First-principles data

formula & space group & system & theory & remark & work function Φ [eV] & expt. \\
\hline
TaRh$_{2}$(001) slab & #63 & 9.7 Å film & DFT (r2SCAN) & - & 4.63 & - \\
Sn2S3Te & - & N substituting for S (site 2 of 3) in a sheet, 1 in 18 & DFT (r2SCAN) & doubtful & 5.80 & - \\
Au$_{3}$Ag$_{2}$Sn$_{2}$(100) slab & #12 & 9.9 Å film & DFT (r2SCAN) & - & 4.33 & - \\
PdZrWSe$_{6}$ & #8 & two-dimensional crystal, 2 layers & r²SCAN+D3(BJ) & doubtful & 5.62 & - \\
Sc$_{3}$Ta$_{2}$NbC$_{6}$ & - & (010) slab, about 14 Å thick ({11-20} on the underlying hexagonal axes), with Y for the outermost Sc & DFT (LDA) & - & 3.20 & - \\
PdAuIn$_{2}$(10$\bar{1}$0) slab & #164 & 3.6 Å film & hybrid DFT (HSE06) & doubtful & 3.99 & - \\
ZrWSi(100) slab & #62 & 10.4 Å film & DFT (r2SCAN) & - & 3.12 & - \\
HfSi2 & - & (0001) film, about 11 Å thick, with Nb for the outermost Hf & DFT-PBEsol & - & 4.04 & - \\
TaWGe$_{2}$Si$_{2}$(110) slab & #123 & 9.3 Å film & hybrid DFT (HSE06) & - & 4.38 & - \\
La$_{3}$Ni$_{2}$N$_{3}$P$_{2}$(100) slab & #139 & 5.7 Å film & DFT (r2SCAN) & - & 2.54 & - \\
LaSc$_{2}$Ga$_{4}$(001) slab & #71 & 8.8 Å film & SG4 & - & 3.25 & - \\
β-NiS(11$\bar{2}$0) slab & - & 4.7 Å film & DFT (r2SCAN) & - & 5.26 & - \\
YPd$_{3}$Au$_{4}$(100) slab & #139 & 8.1 Å film & DFT (r2SCAN) & - & 4.54 & - \\
Hf$_{3}$NiGe$_{2}$(100) slab & #62 & 15.9 Å film & vdW-DF3-opt2 & - & 4.45 & - \\
Zr$_{2}$Ti$_{3}$Ni$_{2}$(110) slab & #12 & 14.3 Å film & vdW-DF3-opt2 & - & 4.08 & - \\
Ca$_{3}$RhGa$_{3}$Ge$_{2}$(10$\bar{1}$0) slab & #189 & 11.9 Å film & DFT (r2SCAN) & - & 2.92 & - \\
CoPdNi$_{2}$(100) slab & #119 & 7.1 Å film & rMS-RPBEl & - & 4.56 & - \\
Zn$_{3}$In(110) slab & #63 & 9.7 Å film & hybrid DFT (HSE06) & doubtful & 3.92 & - \\
Sc$_{3}$BiTe$_{2}$(001) slab & #71 & 12.4 Å film & HSE12s & - & 3.17 & - \\
TiW & Cmme & (110) surface, 5.1 Å film & BEEF-vdW & - & 4.01 & - \\
AuAg$_{4}$Sn & - & (010) slab, about 9 Å thick (on the ordered crystal's own axes) & DFT-PBEsol & - & 4.42 & - \\
Ge3C & R-3m & (11-20) surface, 9.1 Å film & BEEF-vdW & - & 4.67 & - \\
Y2Nb2C3 & C2/m & (110) surface, 9.7 Å film & optB86b-vdW & - & 2.72 & - \\
RuTlOCl$_{4}$ & - & S incorporated on the Cl sublattice (SCl) in a sheet, 1 in 16 & DFT-PBEsol & doubtful & 6.43 & - \\
GaGe2Bi & - & (110) film, about 8 Å thick, with Sn for the outermost Bi & hybrid DFT (HSE06) & - & 4.33 & - \\
TiPd & P21/m & (010) surface, 6.8 Å film & DFT-PBEsol & - & 4.26 & - \\
Sr6RhGa2 & P-62m & (10-10) surface, 15.3 Å film & r²SCAN+SOC & - & 2.42 & - \\
La$_{4}$RuIr(100) slab & #65 & 18.8 Å film & DFT-PBEsol & - & 2.71 & - \\
AlB2-type HfB$_{2}$(10$\bar{1}$1) slab & #191 & 6.4 Å film & DFT (r2SCAN) & - & 4.13 & HfB2 (P6/mmm): work function 3.5 eV (thermionic emission) \\
BaAuGa$_{2}$ & - & (001) slab, about 14 Å thick (on the ordered crystal's own axes), with In for the outermost Ga & MS-B86bl & - & 3.59 & - \\
SrAl & - & (11$\bar{2}$0) slab, about 9 Å thick & DFT (LDA) & - & 3.35 & - \\
KRuO3 & R-3m & (10-11) surface, 4.5 Å film & hybrid DFT (HSE06) & - & 3.17 & - \\